Crystal & Case & Theory & Remark & Result \\
\hline
ferroelectric orthorhombic (Pca2_1) Hf$_{0.5}$Zr$_{0.5}$O$_{2}$(111) sandwiched between short-circuited Ir(111) electrodes & 6 cation planes thick, ordered alloy, fcc Ir strained to fit the film, abrupt single-domain model, polarization counted from cubic fluorite, with 1/2 H added for each outermost cation at its top interface, polarized away from the top interface & r2SCAN+rVV10 & the same calculation in HSE06 missed its lab check & φ$_{Bn}$ at the interface where P points from the electrode into the film 2.21 eV; electron barrier Φ$_{e}$ at the interface with positive bound polarization charge 2.29 eV; Φ$_{p}$ (P pointing away from the interface) 2.36 eV; p-type SBH (polarization into the interface) 2.28 eV \\
short-circuited Mo(110)/Hf$_{0.5}$Zr$_{0.5}$O$_{2}$(001)/Mo(110) capacitor with a polar Pca2_1 film & film of 8 cation layers, cation-ordered alloy, lattice-matched bcc Mo, sharp interfaces and one domain, cubic fluorite as the P = 0 reference, first metal plane of the top electrode made of Al, P up, toward the top interface & TASK on r2SCAN+rVV10 geometries & the same calculation in HSE06 missed its lab check & φ$_{Bn}$ at the interface where P points from the electrode into the film 1.73 eV; electron barrier Φ$_{e}$ at the interface with positive bound polarization charge 0.69 eV; Φ$_{p}$ (P pointing away from the interface) 3.58 eV; p-type SBH (polarization into the interface) 4.62 eV \\
shorted capacitor of polar (Pca21) Hf0.5Zr0.5O2 (001) on Ti-ended TiN(111) and under Au(111) & 8 cation planes thick, ordered alloy, rock-salt TiN and fcc Au strained to fit the film, abrupt single-domain model, polarization counted from cubic fluorite, polarized toward the top interface & PBEsol with a finer k-mesh on r2SCAN+rVV10 geometries & the same calculation in HSE06 missed its lab check; an electrode reconstructed & φ$_{Bn}$ at the interface where P points from the electrode into the film 1.06 eV; electron barrier Φ$_{e}$ at the interface with positive bound polarization charge 3.14 eV; Φ$_{p}$ (P pointing away from the interface) 3.07 eV; p-type SBH (polarization into the interface) 0.99 eV \\
shorted metal-ferroelectric-metal structure of Pca2_1 HfO$_{2}$(001) with Ti-terminated TiN(111) as top and bottom electrodes & 8 cation planes thick, rock-salt TiN strained to fit the film, abrupt single-domain model, polarization counted from cubic fluorite, with 1/2 O added for each outermost cation at its top interface, polarized away from the top interface & r2SCAN+rVV10 & the same calculation in HSE06 missed its lab check & φ$_{Bn}$ at the interface where P points from the electrode into the film 0.98 eV; electron barrier Φ$_{e}$ at the interface with positive bound polarization charge 1.33 eV; Φ$_{p}$ (P pointing away from the interface) 4.01 eV; p-type SBH (polarization into the interface) 3.66 eV \\
a shorted capacitor of polar (Pca21) Hf0.5Zr0.5O2 (001) between W(110) electrodes & 8 cation planes thick, ordered alloy, bcc W strained to fit the film, abrupt single-domain model, polarization counted from cubic fluorite, with Mo in place of the metal of the electrode's first plane at its top interface, polarized away from the top interface & HSE06 band edges on the r2SCAN+rVV10 line-up & this method missed its lab check & φ$_{Bn}$ at the interface where P points from the electrode into the film 2.05 eV; electron barrier Φ$_{e}$ at the interface with positive bound polarization charge 2.46 eV; Φ$_{p}$ (P pointing away from the interface) 3.72 eV; p-type SBH (polarization into the interface) 3.31 eV \\
shorted metal-ferroelectric-metal structure of Pca2_1 ZrO$_{2}$(001) with Ti-terminated TiN(111) as top and bottom electrodes & 8 cation layers, rock-salt TiN strained to match the film, abrupt interfaces, single domain, polarization referenced to cubic fluorite & LDA on r2SCAN+rVV10 geometries & the same calculation in HSE06 missed its lab check; a band edge is near the Fermi level in r2SCAN+rVV10, so carriers may spill into the film; electrons in the film probably pin an interface's barrier & electron barrier Φ$_{e}$ at the interface with positive bound polarization charge 0.26 eV \\
ferroelectric orthorhombic (Pca2_1) Hf$_{0.5}$Zr$_{0.5}$O$_{2}$(111) sandwiched between short-circuited Pt(111) electrodes & 6 cation planes thick, ordered alloy, fcc Pt strained to fit the film, abrupt single-domain model, polarization counted from cubic fluorite, with 1 O added for each outermost cation at its top interface, polarized toward the top interface & RPBE on r2SCAN+rVV10 geometries & the same calculation in HSE06 missed its lab check; an electrode reconstructed & φ$_{Bn}$ at the interface where P points from the electrode into the film 2.36 eV; electron barrier Φ$_{e}$ at the interface with positive bound polarization charge 3.03 eV; Φ$_{p}$ (P pointing away from the interface) 1.81 eV; p-type SBH (polarization into the interface) 1.13 eV \\
zero-bias junction of w-Zn$_{0.67}$Mg$_{0.33}$O(0001) with C-terminated TiC(111) on both sides & 8 cation planes across the film, ordered cation sublattice with zigzag chains of the minority species, film's in-plane lattice imposed on NaCl-type TiC, no domain walls & PBEsol with a finer k-mesh on r2SCAN+rVV10 geometries & the same calculation in HSE06 missed its lab check; the electrode is strained by up to 6.1%; an electrode reconstructed; an interface reacted; a band edge may be pinned at the Fermi level & φ$_{Bn}$ at the interface where P points from the electrode into the film 1.09 eV; electron barrier Φ$_{e}$ at the interface with positive bound polarization charge -0.02 eV; Φ$_{p}$ (P pointing away from the interface) 0.56 eV; p-type SBH (polarization into the interface) 1.67 eV \\
shorted capacitor with O-ended IrO$_{2}$(100) electrodes on both sides of monoclinic (P21/c) HfO$_{2}$ (001) & 8 cation planes thick, clamped to the polar phase's lattice, twofold axis a along the polar phase's long axis, rutile IrO2 strained to fit the film, abrupt single-domain model & HSE06 band edges on the r2SCAN+rVV10 line-up & this method missed its lab check; the electrode is strained by up to 5.1%; an electrode reconstructed & mean of the top- and bottom-electrode barrier heights for electrons 3.12 eV; hole barrier height averaged over both interfaces 2.63 eV \\
shorted metal-ferroelectric-metal structure of Pca2_1 Hf$_{0.5}$Zr$_{0.5}$O$_{2}$(001) with Ta-terminated TaN(111) as top and bottom electrodes & thickness 8 cation planes, ordered alloy, NaCl-type TaN strained to the film, abrupt single-domain model, cubic fluorite as the polarization reference, top interface with 1/2 additional N per outermost cation, polarization down (away from the top) & r2SCAN+rVV10 & the same calculation in HSE06 missed its lab check; an electrode reconstructed & φ$_{Bn}$ at the interface where P points from the electrode into the film 1.05 eV; electron barrier Φ$_{e}$ at the interface with positive bound polarization charge 1.84 eV; Φ$_{p}$ (P pointing away from the interface) 3.58 eV; p-type SBH (polarization into the interface) 2.79 eV \\
a shorted capacitor of tetragonal (P4mm) PbZr0.5Ti0.5O3 (001) between Rh(001) electrodes & 17 cation planes thick, ending in (Zr,Ti)O2, ordered alloy, fcc Rh strained to fit the film, abrupt single-domain model & PBEsol on r2SCAN+rVV10 geometries & the same calculation in HSE06 missed its lab check; the electrode is strained by up to 6.0% & φ$_{Bn}$ at the interface where P points from the electrode into the film 1.20 eV; electron barrier Φ$_{e}$ at the interface with positive bound polarization charge 0.33 eV; Φ$_{p}$ (P pointing away from the interface) 1.20 eV; p-type SBH (polarization into the interface) 2.07 eV \\
a shorted capacitor of tetragonal (P4mm) BaTiO3 (001) between VN(001) electrodes & 16 cation planes thick, ending in TiO2 below and BaO above, rock-salt VN strained to fit the film, abrupt single-domain model, polarized away from the top interface & LDA on r2SCAN+rVV10 geometries & the same calculation in HSE06 missed its lab check; carriers spilled into the film in r2SCAN+rVV10, so barriers and fields reflect a pinned band edge, not the interface & φ$_{Bn}$ at the interface where P points from the electrode into the film -0.44 eV; electron barrier Φ$_{e}$ at the interface with positive bound polarization charge -0.11 eV; Φ$_{p}$ (P pointing away from the interface) 2.22 eV; p-type SBH (polarization into the interface) 1.89 eV \\
short-circuited Ru(0001)/HfO$_{2}$(111)/Ru(0001) capacitor with a polar Pca2_1 film & 6 cation planes thick, hcp Ru strained to fit the film, abrupt single-domain model, polarization counted from cubic fluorite, with 1 O added for each outermost cation at its top interface, polarized away from the top interface & r2SCAN+rVV10 & the same calculation in HSE06 missed its lab check & φ$_{Bn}$ at the interface where P points from the electrode into the film 3.00 eV; electron barrier Φ$_{e}$ at the interface with positive bound polarization charge 2.32 eV; Φ$_{p}$ (P pointing away from the interface) 1.87 eV; p-type SBH (polarization into the interface) 2.55 eV \\
short-circuited Ru(0001)/ZrO$_{2}$(111)/Ru(0001) capacitor with a polar Pca2_1 film & 6 cation planes thick, hcp Ru strained to fit the film, abrupt single-domain model, polarization counted from cubic fluorite, with 1/2 O removed and 1/2 F added for each outermost cation at its top interface, polarized away from the top interface & TASK on r2SCAN+rVV10 geometries & the same calculation in HSE06 missed its lab check & φ$_{Bn}$ at the interface where P points from the electrode into the film 1.73 eV; electron barrier Φ$_{e}$ at the interface with positive bound polarization charge 2.22 eV; Φ$_{p}$ (P pointing away from the interface) 3.35 eV; p-type SBH (polarization into the interface) 2.86 eV \\
zero-bias junction of w-ZnO(0001) with Ti-terminated TiC(111) on both sides & 8 cation layers thick, rock-salt TiC strained to match the film, single domain & LDA on r2SCAN+rVV10 geometries & the same calculation in HSE06 missed its lab check; the electrode is strained by up to 5.7%; an interface reacted; sensitive to the k-mesh; a band edge is near the Fermi level in r2SCAN+rVV10, so carriers may spill into the film & φ$_{Bn}$ at the interface where P points from the electrode into the film -1.31 eV; electron barrier Φ$_{e}$ at the interface with positive bound polarization charge 0.06 eV; Φ$_{p}$ (P pointing away from the interface) 2.06 eV; p-type SBH (polarization into the interface) 0.69 eV \\
(0001)-oriented wurtzite Al$_{0.67}$Sc$_{0.33}$N between shorted (111)-oriented platinum electrodes & N = 8 cation planes, ordered alloy, minority cation in zigzag chains, fcc Pt strained to the film, abrupt monodomain model, Hf in all outermost cation sites at the top interface, polarization directed toward the bottom interface & PBEsol with a finer k-mesh on r2SCAN+rVV10 geometries & the same calculation in HSE06 missed its lab check & φ$_{Bn}$ at the interface where P points from the electrode into the film 2.11 eV; electron barrier Φ$_{e}$ at the interface with positive bound polarization charge 1.58 eV; Φ$_{p}$ (P pointing away from the interface) 0.40 eV; p-type SBH (polarization into the interface) 0.93 eV \\
a shorted capacitor of wurtzite Al0.67Sc0.33N (0001) between Mo(110) electrodes & 8 cation planes thick, ordered alloy with zigzag chains of the rarer cation, bcc Mo strained to fit the film, single domain, with Mg in place of all the outermost cations at its top interface, polarized toward the top interface & LDA on r2SCAN+rVV10 geometries & the same calculation in HSE06 missed its lab check; an interface reacted & φ$_{Bn}$ at the interface where P points from the electrode into the film 0.56 eV; electron barrier Φ$_{e}$ at the interface with positive bound polarization charge 0.70 eV; Φ$_{p}$ (P pointing away from the interface) 2.09 eV; p-type SBH (polarization into the interface) 1.95 eV \\
short-circuited W(110)/ZrO$_{2}$(001)/W(110) capacitor with a polar Pca2_1 film & 8 cation planes thick, bcc W strained to fit the film, abrupt single-domain model, polarization counted from cubic fluorite, with 1/2 N added for each outermost cation at its top interface, polarized away from the top interface & TASK on r2SCAN+rVV10 geometries & the same calculation in HSE06 missed its lab check & φ$_{Bn}$ at the interface where P points from the electrode into the film 1.82 eV; electron barrier Φ$_{e}$ at the interface with positive bound polarization charge 2.23 eV; Φ$_{p}$ (P pointing away from the interface) 3.31 eV; p-type SBH (polarization into the interface) 2.90 eV \\
SrRuO$_{3}$(001)/wz-GaN(0001)/SrRuO$_{3}$(001) heterostructure in short circuit with RuO$_{2}$ electrode termination at both interfaces & single domain, 8 cation planes thick, cubic perovskite SrRuO$_{3}$ strained to the film's lattice & LDA on r2SCAN+rVV10 geometries & the same calculation in HSE06 missed its lab check; an electrode reconstructed; an interface reacted; a band edge may be pinned at the Fermi level; in GaN, electron barriers came out too high and hole barriers too low & φ$_{Bn}$ at the interface where P points from the electrode into the film 1.32 eV; electron barrier Φ$_{e}$ at the interface with positive bound polarization charge 0.22 eV; Φ$_{p}$ (P pointing away from the interface) 0.67 eV; p-type SBH (polarization into the interface) 1.76 eV \\
RuAl(110)/Pca2_1-Hf$_{0.5}$Zr$_{0.5}$O$_{2}$(001)/RuAl(110) heterostructure under short-circuit boundary conditions & thickness 8 cation planes, ordered alloy, CsCl-structured RuAl at the film's in-plane lattice, abrupt single-domain model, polarization from the cubic fluorite reference, 1/2 O per outermost cation added at the top interface, P pointing up, toward the top interface & PBEsol with a finer k-mesh on r2SCAN+rVV10 geometries & the same calculation in HSE06 missed its lab check & φ$_{Bn}$ at the interface where P points from the electrode into the film 1.38 eV; electron barrier Φ$_{e}$ at the interface with positive bound polarization charge 1.44 eV; Φ$_{p}$ (P pointing away from the interface) 2.66 eV; p-type SBH (polarization into the interface) 2.59 eV \\
a shorted capacitor of tetragonal (P4mm) PbTiO3 (001) between Ir(001) electrodes & 16 cation planes thick, ending in TiO2 below and PbO above, fcc Ir strained to fit the film, abrupt single-domain model, polarized away from the top interface & TASK on r2SCAN+rVV10 geometries & the same calculation in HSE06 missed its lab check; carriers spilled into the film in r2SCAN+rVV10, so barriers and fields reflect a pinned band edge, not the interface & φ$_{Bn}$ at the interface where P points from the electrode into the film 0.90 eV; electron barrier Φ$_{e}$ at the interface with positive bound polarization charge -0.52 eV; Φ$_{p}$ (P pointing away from the interface) 1.59 eV; p-type SBH (polarization into the interface) 3.01 eV \\
short-circuited Ru(0001)/Hf$_{0.5}$Zr$_{0.5}$O$_{2}$(111)/Ru(0001) capacitor with a polar Pca2_1 film & 6 cation planes thick, ordered alloy, hcp Ru strained to fit the film, abrupt single-domain model, polarization counted from cubic fluorite, with Sc in place of all the outermost cations and 1/2 O removed for each outermost cation at its top interface, polarized away from the top interface & TASK on r2SCAN+rVV10 geometries & the same calculation in HSE06 missed its lab check & φ$_{Bn}$ at the interface where P points from the electrode into the film 2.55 eV; electron barrier Φ$_{e}$ at the interface with positive bound polarization charge 2.36 eV; Φ$_{p}$ (P pointing away from the interface) 2.74 eV; p-type SBH (polarization into the interface) 2.93 eV \\
(0001)-oriented wurtzite-type Al$_{0.86}$B$_{0.14}$N between Mo-terminated MoN(0001) electrodes at zero bias & N = 8 cation planes, zigzag-chain ordering of the minority cation, MoN (NiAs type) strained to the film, monodomain & RPBE on r2SCAN+rVV10 geometries & the same calculation in HSE06 missed its lab check; the electrode is strained by up to 6.4%; an interface reacted & φ$_{Bn}$ at the interface where P points from the electrode into the film 2.02 eV; electron barrier Φ$_{e}$ at the interface with positive bound polarization charge 2.22 eV; Φ$_{p}$ (P pointing away from the interface) 2.51 eV; p-type SBH (polarization into the interface) 2.31 eV \\
a shorted capacitor of tetragonal (P4mm) PbZr0.5Ti0.5O3 (001) between Ir-ended IrAl(001) electrodes & 17 cation planes thick, ending in (Zr,Ti)O2, ordered alloy, CsCl-type IrAl strained to fit the film, abrupt single-domain model & LDA on r2SCAN+rVV10 geometries & the same calculation in HSE06 missed its lab check; the electrode is strained by up to 5.7%; sensitive to the k-mesh; carriers spilled into the film in r2SCAN+rVV10, so barriers and fields reflect a pinned band edge, not the interface & φ$_{Bn}$ at the interface where P points from the electrode into the film 0.88 eV; electron barrier Φ$_{e}$ at the interface with positive bound polarization charge -0.26 eV; Φ$_{p}$ (P pointing away from the interface) 1.48 eV; p-type SBH (polarization into the interface) 2.62 eV \\